Simulation summary

PBEsol predicts that CrPt2Al (P4/mmm) has a D(E) averaged from about 0.4 eV below to about 0.4 eV above E_F of 0.487 states/eV per atom, a G_Hill of 98.45 GPa, a modulus of elasticity (Hill average) of 254.0 GPa, a maximum phonon frequency at Γ (simulation cell) of 294.5 cm-1, a maximum atom-resolved spin moment of 3.213 Bohr magnetons and a Voigt-Reuss-Hill Poisson ratio ν_VRH of 0.290. SevenNet-l3i5 (machine-learned potential) gives orthorhombic ordered In0.625Ga0.375As (Pmm2, #25) (Pmm2 ordering, 38% unlike pairs) a Debye temperature derived from elastic moduli of 235.9 K. HSE06+BSE predicts that tetragonal magnesium dicarbide (MgC2) (P4_2/mnm, #136) has a lowest direct exciton binding energy of 0.469 eV, a 589 nm reflectivity of 12.70 % and an optical constant n at 589 nm of 2.107. r²SCAN gives tetragonal CaIn2Sb (calcium indium antimonide) (P4/mmm, #123) (at 4.5 GPa) a volumetric change of -9.423 %.